According to r²SCAN, NaSnSi2As3 (P63) has a net spin moment of 0.00 μ_B/atom.
According to r²SCAN+U, Co2V2O7 (cobalt vanadium oxide) (P-1) has a bulk elastic modulus of 78 GPa.
According to r²SCAN+U, Fe2TiO5 (iron titanium oxide) (Cc) has a formation enthalpy of -2.28 eV atom⁻¹. Measurements on Fe2TiO5 (pseudobrookite, Cmcm) find a formation enthalpy of -1753.5 kJ/mol (298 K).
According to HSE, Sc4Zr3O12 (scandium zirconium oxide) (P-1) has a calculated direct band gap of 5.87 eV.
According to r²SCAN+rVV10, NiNb8PTe8 (Pba2) has a volume per atom of 25.9 Å³ per atom.
At the r²SCAN+rVV10 level, CuSiB6 (Cmce) shows a volume per atom of 8.9 Å³ per atom.
According to AMSET without the carriers' screening of phonons (r²SCAN's bands fitted to HSE06's, with spin-orbit coupling), SrPb4Se5 (strontium lead selenide) (I4/m) (temperature: 600, bands: hse06, carriers: electrons, doping: 19) has a thermoelectric power from AMSET for 10¹⁹ electrons/cm³ at 600 K of -347 uV/K, an n-type PF_max at 600 K calculated with AMSET of 15.6 μW/(cm K²), an n-type PF_max at 600 K (AMSET, best axis) of 25.5 μW/(cm K²), a best-to-worst-axis S²σ ratio at 600 K from AMSET, at the electron concentration that maximizes the best-axis S²σ of 2.4 and a peak n-type ZT at 600 K with an assumed lattice thermal conductivity of 0.63.
At the r²SCAN level, Al2O3 (aluminum oxide) (Cm) shows a bulk elastic modulus of 147 GPa. Experimentally, Al2O3 (corundum, R-3c) has a bulk modulus of 257 GPa (298 K, isothermal, K' fixed at 4).
At the r²SCAN level, a (101) slab of Ni-Zn-Al compound NiZnAl4 (P4/nbm) (no spin) shows an E_vac − E_F of 4.49 eV.
According to perturbation theory (r²SCAN), SnGeSe2 (P21/c) (temperature: 600, bands: hse06, carriers: electrons, doping: 19) has an AMSET input high-frequency relative permittivity of 14.0.
At the r²SCAN level, the Nb-Ni-Zn compound NbNi2Zn (Pmmn) shows a largest site-resolved magnetic moment of 0.31 Bohr magnetons, a magnetisation μ_0M of 0.17 T, a magnitude of the spin polarization at the Fermi level of 9 % and an E(lowest non-FM order) − E(FM) of 6 meV per magnetic atom.
At the r²SCAN+rVV10 level, CaMgSe2 (calcium magnesium selenide) (R-3m) shows a formation enthalpy of -1.89 eV atom⁻¹.
According to HSE, Ca3Mg3Al4C4O4 (R-3m) has a calculated direct band gap of 3.37 eV, a density ρ of 3.18 g/cc and an E_compound − E_competing phases of 71 meV atom⁻¹.
At the r²SCAN+rVV10 level, Ag3AuIn2Ga2Te8 (P2) shows a formation enthalpy of -0.29 eV atom⁻¹.
According to r²SCAN, a (001) slab of YTa2O5N (P21) has a surface formation energy of 1.24 J/m^2.
At the Boltzmann equation in r²SCAN level, Ag2CuAsS4 (I-4) shows a wave-like tunneling fraction of the lattice thermal conductivity at room temperature from the Boltzmann transport equation with r2SCAN of 31.00 %, an anisotropy factor κ_lat(max)/κ_lat(min) at room temperature from the BTE with the r2SCAN meta-GGA of 1.11, a 300 K lattice thermal conductivity (LTC) in the lowest-κ direction from r2SCAN Boltzmann transport calculations of 0.45 W m-1 K-1, a mean relative spectral width of the phonon modes at room temperature from Boltzmann transport theory at the r²SCAN level of 7.10 % and an average lattice thermal conductivity at room temperature (r2SCAN) of 0.48 W m-1 K-1.
According to r²SCAN, NdBiTeO6 (P212121) has a bulk elastic modulus of 123 GPa.
At the HSEsol level, Rb4LiSn8TeBr3Cl16 (P1) shows a high-frequency dielectric constant of 3.91, a wavenumber of the lowest optical phonon at the Γ point of 20 cm^-1 and a maximum phonon frequency ω_max at Γ (with NAC) of 397 cm^-1.
According to r²SCAN, SrAl2GeO6 (P21/c) has a shear modulus G of 74 GPa and a modulus of elasticity in tension of 189 GPa.
At the Boltzmann equation in PET-MAD, on a structure that the potential relaxed and DFT didn't level, Tl2Ni2O7 (thallium nickel oxide) (Fd-3m) (temperature: 300) shows an average phonon thermal conductivity at room temperature from Boltzmann transport with an ML potential of 8.28 W m-1 K-1, a κ_ph at room temperature along the most thermally conductive direction, from the BTE using a machine learning potential (MLP) of 8.28 W m-1 K-1, a Boltzmann-transport lattice thermal conductivity κ_l along the poorest-conducting direction at room temperature from a machine-learned force field of 8.28 W m-1 K-1, a ratio of κ_L along the most conductive direction to that along the least conductive at room temperature (Boltzmann transport, ML interatomic potential) of 1.00, a MLIP-BTE average κ_lat at room temperature with no isotope scattering of 8.36 W m-1 K-1 and a MLIP-BTE average phonon linewidth normalized by frequency at room temperature of 1.34 %.
At the r²SCAN level, the V-Mo compound VMo7 (P4/mmm) shows a 300 K resistivity of 8-nm-wide square nanowires from r2SCAN, corrected for spin-orbit interaction where applicable of 15.8 μΩ cm, a Drude relaxation time at room temperature (r2SCAN, with any spin-orbit correction) of 14.4 fs, an electrical resistivity due to phonon scattering at 77 K in the Ziman approximation, using r2SCAN with any correction for spin-orbit interaction of 0.62 μΩ cm, a bare plasma frequency from the r2SCAN functional, after any correction for spin-orbit effects of 7.27 eV, a temperature coefficient of the phonon-limited resistivity at room temperature (r2SCAN, with any spin-orbit correction) of 0.389 % per K and a resistivity along the most resistive direction divided by that along the least resistive (r²SCAN, any spin-orbit correction included) of 1.05.
At the TASK level, TaO(AsO4) (C2) shows a calculated TASK band gap indirectness (E_dir − E_g) of 0.50 eV.
At the r²SCAN level, Cr4RuC4 (chromium ruthenium carbide) (R3m) shows a density ρ of 7.39 g/cc, an E_compound − E_competing phases of 152 meV atom⁻¹, an atomisation energy per atom of 5.48 eV atom⁻¹ and a Fermi-level density of states of 0.48 per eV per atom.
At the HSE level, CsPrS2 (cesium praseodymium sulfide) (R-3m) (remark: 4f levels left out) shows a calculated direct band gap of 3.39 eV and a calculated fundamental gap including spin–orbit effects of 2.95 eV.